First-principles data

Calculations on Pb₃ZnSeTe₃ in Pm, No. 6 with BEEF-vdW yield a conduction-band effective mass of 0.29 m_0.